compound, space group, functional, atomic volume [A^3/atom]
TlOBr, "Pmmn, #59", PBEsol+D3(BJ), 22
Ca2C, Fm-3m, PET-MAD-S 1.6 (machine-learned potential), 20